DFT-r2SCAN run on cubic Ag7Ni [Fm-3m], copper-on-silver substitution (next to 12 Ag), 1 out of 28 (remark: doubtful) finished: average DOS within approximately ±0.4 eV of the Fermi level = 0.347 states/eV per atom
DFT-HSE06 run on monoclinic Ti5O2 [C2/c] finished: computed band-gap energy = 0.00 eV
LDA+U run on triclinic Cu2SrBaO8 [P1] (remark: doubtful: it includes the strain energy of another functional's geometry) finished: mixing energy relative to BaCuO4 and SrCuO4 in the P-1 structure = 8.415 meV per atom
DFT-HSE06 run on CoSb2O3Br2, atomically thin sheet (remark: not the ground state) finished: E_vac − E_CBM = 3.37 eV
vdW-DF run on cubic MgO (magnesium monoxide) [Fm-3m], platinum-on-magnesium substitution, 1 out of 27 finished: net magnetic moment of the simulation cell (spin only) = 2 Bohr magnetons, largest atomic spin magnetic moment = 1.256 Bohr magnetons
DFT-r2SCAN run on tetragonal CoTa2Ti2 [I4/mmm], neutral titanium-on-cobalt antisite defect, 25 atoms per supercell (remark: doubtful) finished: spin polarization near EF = -6.85 %, net magnetic moment of the simulation cell (spin only) = 0.911 Bohr magnetons, largest atomic spin magnetic moment = 1.212 Bohr magnetons
r²SCAN+D4 run on hexagonal Mg3BN3 (magnesium boronitride) [P63/m], (0001) surface, 6.7 Å thick layer finished: E_vac − E_CBM = 2.55 eV
PET-OMAD-S+D3(BJ) (machine-learned potential) run on Al2BP2As [I-4m2] finished: compression modulus = 100 GPa
DFT (LDA) run on orthorhombic Ga3In2Sb5 [F222], selenium-on-antimony substitution (next to 4 In and 2 Sb), 1 out of 15 finished: average DOS within approximately ±0.4 eV of the Fermi level = 0.408 states/eV per atom
MS0 run on Fr3KCl4 [Cmmm] finished: volume per atom = 42.0 Å³/atom
DFT-r2SCAN run on thortveitite-type scandium digermanate finished: unit cell dimension a = 6.567 angstrom, lattice parameter b = 8.701 angstrom, length of lattice vector c = 4.921 angstrom
HSE06+D3(BJ) run on monoclinic In6TeS2Se3 [Cm] finished: computed min. direct gap = 1.261 eV, harmonic mean of the directional hole effective masses = 0.286 m₀
DFT-PBEsol run on monoclinic WTiO5 [Cm], (010) surface, 3.8 Å thick layer finished: computed min. direct gap = 2.594 eV
r²SCAN+rVV10 run on CaMgGa2Al [I-4m2], (100) surface, 4.2 Å film (remark: doubtful) finished: vacuum work function = 3.39 eV
DFT-r2SCAN run on RhAu2Zn3 [P4/mmm], (110) surface, 8.6 Å film finished: avg. NN distance rNN = 2.622 angstrom, slab thickness between the outermost nuclei = 6.599 angstrom, closest atom–atom distance = 2.536 angstrom
r²SCAN+D3(BJ) run on HfSnPtS6 [P3m1], Ge substituting for Sn, 1 in 4 finished: computed largest spacing between adjacent energy levels near the Fermi level = 0.809 eV, computed ε(lowest unoccupied) − ε(highest occupied) = 0.809 eV